Computed values

HSE06 on r2SCAN geometries run on reduced-density amorphous InGaZnO₄ (ρ = 5.53 g cm⁻³), O atom (bonded to 2 In and 1 Ga; 3.37 Å from the defect) at interstitial H (charge +1; as a hydroxyl; nearest metals Zn at 2.4 Å, Ga at 2.6 Å, Ga at 2.6 Å, In at 3.1 Å and Zn at 3.2 Å) (remark: such values missed their lab check; a learned potential made the glass) finished: ¹⁷O quadrupole coupling C_Q (eQV_zz/h) = 5.60 MHz
LAK on r2SCAN geometries run on amorphous 3:1:1 indium-gallium-zinc oxide, O atom (of a hydroxyl; neighbours Ga at 2.03 Å (which has 6 O), In at 2.18 Å (4 O), In at 2.22 Å (6 O); H at 0.971 Å; 0.97 Å from the defect) at interstitial H (charge -1; as a hydroxyl; nearest metals Ga at 2.3 Å, In at 2.5 Å, In at 2.5 Å, In at 2.8 Å and Ga at 2.9 Å) (remark: such values missed their lab check; a learned potential made the glass; it may ionize in a larger cell; metals trap two of the electrons, and in HSE06 such forms are almost never as stable as charge +1; includes a lasting rearrangement of the glass) finished: ¹⁷O quadrupole coupling C_Q (eQV_zz/h) = -6.20 MHz, EFG asymmetry parameter η = 0.26